Computed values

* La6BO6N3 (Cmcm, No. 63), free carriers (electrons): HSE06 + spin-orbit coupling highest power factor over relaxation time (300 K) 4.4 ×10¹⁰ W/(m K² s), highest power factor over relaxation time (600 K) 9.3 ×10¹⁰ W/(m K² s), highest power factor over relaxation time (900 K) 14 ×10¹⁰ W/(m K² s)
* copper zinc silicon selenide (Cu2ZnSiSe4) (I-42m, No. 121), p-type carriers: HSE06 + spin-orbit coupling highest power factor over relaxation time (with a coefficient of at least 100 microvolt per K, 300 K) 8.3 ×10¹⁰ W/(m K² s)
* C-type thulium disilicate, free carriers (electrons): HSE06 highest power factor over relaxation time (300 K) 2.9 ×10¹⁰ W/(m K² s), highest power factor over relaxation time (600 K) 8.0 ×10¹⁰ W/(m K² s), highest power factor over relaxation time (900 K) 14 ×10¹⁰ W/(m K² s)
* magnesium gallate (MgGa2O4) (P4122, No. 91), p-type carriers: r²SCAN + spin-orbit coupling highest power factor over relaxation time (300 K) 22 ×10¹⁰ W/(m K² s), highest power factor over relaxation time (600 K) 38 ×10¹⁰ W/(m K² s), highest power factor over relaxation time (900 K) 41 ×10¹⁰ W/(m K² s)
* MgCd2S3 (Imm2, No. 44), p-type carriers: HSE06 + spin-orbit coupling highest power factor over relaxation time (with a coefficient of at least 100 microvolt per K, 300 K) 16 ×10¹⁰ W/(m K² s)
* ordered InAs0.75P0.25 (P-43m, No. 215), p-type carriers: r²SCAN + spin-orbit coupling (remark: The undoped crystal's own electrons and holes change the coefficient by 10 μV/K or more up to 10¹⁸ per cm³ at 600 K and up to 10¹⁹ at 900 K, and the second set's often at heavier doping and lower temperature too. Those values, of which some even have their sign reversed, hang on the gap, and on giving electrons and holes the same relaxation time. r2SCAN usually makes a gap too narrow. HSE06 gives these bands a gap of 0.57 eV) highest power factor over relaxation time (with a coefficient of at least 100 microvolt per K, 300 K) 6.4 ×10¹⁰ W/(m K² s), highest power factor over relaxation time (with a coefficient of at least 100 microvolt per K, 600 K) 30 ×10¹⁰ W/(m K² s)
* Cu2HgGeSe2S2 (Fmm2, No. 42), free carriers (electrons): r²SCAN + spin-orbit coupling (remark: The undoped crystal's own electrons and holes change the coefficient by 10 μV/K or more up to 10¹⁸ per cm³ at 600 K and up to 10¹⁹ at 900 K, and the second set's often at heavier doping and lower temperature too. Those values hang on the gap, and on giving electrons and holes the same relaxation time. r2SCAN usually makes a gap too narrow. HSE06 gives these bands a gap of 0.81 eV) highest power factor over relaxation time (300 K) 3.4 ×10¹⁰ W/(m K² s), highest power factor over relaxation time (600 K) 12 ×10¹⁰ W/(m K² s), highest power factor over relaxation time (900 K) 23 ×10¹⁰ W/(m K² s)
* aluminum titanate (Al2TiO5) (Cmc21, No. 36), free carriers (electrons): r²SCAN + spin-orbit coupling highest power factor over relaxation time (300 K) 17 ×10¹⁰ W/(m K² s), highest power factor over relaxation time (600 K) 27 ×10¹⁰ W/(m K² s), highest power factor over relaxation time (900 K) 30 ×10¹⁰ W/(m K² s)
* MgCdTe2 (P3m1), electrons: HSE06 + spin-orbit coupling highest power factor over relaxation time (300 K) 15 ×10¹⁰ W/(m K² s), highest power factor over relaxation time (600 K) 37 ×10¹⁰ W/(m K² s), highest power factor over relaxation time (900 K) 62 ×10¹⁰ W/(m K² s)
* AgBSe2 (I-42d, No. 122), p-type carriers: r²SCAN + spin-orbit coupling highest power factor over relaxation time (300 K) 29 ×10¹⁰ W/(m K² s), highest power factor over relaxation time (600 K) 68 ×10¹⁰ W/(m K² s), highest power factor over relaxation time (900 K) 94 ×10¹⁰ W/(m K² s)
* Ag2MgGeO4 (I-4, No. 82), free carriers (electrons): r²SCAN + spin-orbit coupling (remark: The undoped crystal's own electrons and holes change the coefficient by 10 μV/K or more up to 10¹⁸ per cm³ at 900 K, and the second set's often at heavier doping and lower temperature too. Those values hang on the gap, and on giving electrons and holes the same relaxation time. r2SCAN usually makes a gap too narrow. HSE06 gives these bands a gap of 1.93 eV) highest power factor over relaxation time (300 K) 2.3 ×10¹⁰ W/(m K² s), highest power factor over relaxation time (600 K) 6.3 ×10¹⁰ W/(m K² s), highest power factor over relaxation time (900 K) 11 ×10¹⁰ W/(m K² s)
* BaAg2SnSe3S (P1), electrons: r²SCAN + spin-orbit coupling (remark: The undoped crystal's own electrons and holes change the coefficient by 10 μV/K or more up to 10¹⁸ per cm³ at 600 K and up to 10¹⁹ at 900 K, and the second set's often at heavier doping and lower temperature too. Those values hang on the gap, and on giving electrons and holes the same relaxation time. r2SCAN usually makes a gap too narrow. HSE06 gives these bands a gap of 0.98 eV) highest power factor over relaxation time (300 K) 7.0 ×10¹⁰ W/(m K² s), highest power factor over relaxation time (600 K) 12 ×10¹⁰ W/(m K² s), highest power factor over relaxation time (900 K) 16 ×10¹⁰ W/(m K² s)